Computed values

Calculations on SrCaZn₄N₄ [P3̄m1] (temperature: 300, doping: 20) with a constant relaxation time in r2SCAN with spin-orbit coupling yield a S (n-type, 10²⁰ cm⁻³, 300 K, constant τ) of -27 μV K⁻¹ and a CRTA Seebeck coefficient α at a p-type carrier density of 10²⁰ cm⁻³ and 300 K of 157 μV K⁻¹. Calculations on antifluorite Ca₂Sn (temperature: 300, doping: 20) with a constant relaxation time in r2SCAN with spin-orbit coupling yield a S (n-type, 10²⁰ cm⁻³, 300 K, constant τ) of -118 μV K⁻¹ and a CRTA Seebeck coefficient α at a p-type carrier density of 10²⁰ cm⁻³ and 300 K of 314 μV K⁻¹.